Computed values

Compound, Method, Remark, Enthalpy of the singlet transition state for step 2 of 2 relative to the separated reactants at 298 K [kJ mol⁻¹]
gas-phase conversion of IrCl(CO)3 to Ir(SiCl3)(CO)3 via silylation by SiHCl3 with release of HCl, PW6B95-D3(BJ)//ωB97X-D3(BJ), not checked against measurements, 51.3